formula, method, reaction barrier referenced to the separately adsorbed reactants [eV]
reaction Mo(N(CH3)2)4* + O* → Mo(CH3NCH2)(N(CH3)2)3* + OH* on Mo(110), RPBE//rev-vdW-DF2, 1.34
the reaction CH3* + O* → CH2* + OH* on Ru(10-15), RPBE//rev-vdW-DF2, 1.70